- amorphous In-Ga-Zn-O (In:Ga:Zn = 2:3:1), O atom (bonded to 2 In and 1 Ga; 3.63 Å from the defect) at an O vacancy with one H 2.5 Å away (charge -1; as H on metal; the missing O was bonded to 2 In, 1 Ga and 1 Zn; the metals nearest to the vacant site are In at 1.6 Å, Ga at 1.7 Å, Zn at 2.3 Å, In at 2.6 Å and In at 3.5 Å): LAK on r²SCAN geometries (remark: such values missed their lab check; a learned potential made the glass; metals trap two of the electrons, and in HSE06 such forms are almost never as stable as charge +1) C_Q(¹⁷O) 5.30 MHz
- the gas-phase dissociation YH(NEtMe)2 → YH(NEtMe) + NEtMe: r²SCAN-D4//ωB97X-D3(BJ) (remark: not checked against measurements) bond strength (BDE, 0 K) 3.43 eV
- reaction SiH2I2* → SiH2I* + I* on Si-terminated IrSi(011) (axes b < a < c) precovered with 4.4 PF3 per nm², surface cell area 1.57 nm²: rev-vdW-DF2 (remark: not checked against measurements; an adsorbed state may be short-lived) reaction energy at infinite separation of the adsorbed species -0.23 eV
- rhombohedral ZnInGaO4 (R3m), Gd substituting for Zn (Gd(Zn)), ordered structure, charge state +1, phonon-carrier scattering neglected, defect concentration 1×10²⁰ cm⁻³, directionally averaged: HSE06 (partly with r²SCAN force constants) + T-matrix and Boltzmann transport (remark: the same calculation in r2SCAN missed its lab check on dopants that give free carriers; the defect's scattering is probably a little low; the real, disordered material conducts heat much less well) kL (T = 200 K) 26.1 W m-1 K-1, kL (T = 400 K) 12.8 W m-1 K-1, kL (T = 600 K) 8.67 W m-1 K-1